| crystal | symmetry | case | theory | theoretical VBM–CBM gap [eV] |
|---|---|---|---|---|
| Cu2B2S3Se | Pc | +3% uniaxial strain along [100] | sX-LDA | 2.60 |